Calculated properties

[r²SCAN+rVV10] amino-functionalized HfO₂(001) (monoclinic phase, μ-NH₂ coverage 3.8/nm², μ-OH coverage 3.8/nm²), reaction O-H* + MoF6 → O-MoF5* + HF, 1.06 nm² surface unit cell (remark: this method missed its lab check on barriers; a lower path may exist; the slab has a lower form): saddle-point energy relative to the isolated reactants = -0.65 eV, largest barrier from a minimum on the path itself = 0.96 eV
[optB88-vdW//r²SCAN+rVV10] bare Cu(111), reaction RuCpEt(CO)2 → Ru(C5H5)Et(CO)* + CO* (RuCpEt(CO)2 = dicarbonyl(cyclopentadienyl)(ethyl)ruthenium) at a full inhibitor layer of butanethiol (bound by BuSH → C4H9S* + ½ H2; 6.1 per nm²), less one molecule per cell,, 1.48 nm² cell (remark: not checked against measurements): saddle-point energy relative to the isolated reactants = 2.38 eV, E_a from the adsorbed state = 3.11 eV, shift of the transition-state energy by the inhibitor, inhibited less uninhibited surface, each at its best site = 2.61 eV, reaction energy from the separated reactants to the adsorbed products = 2.20 eV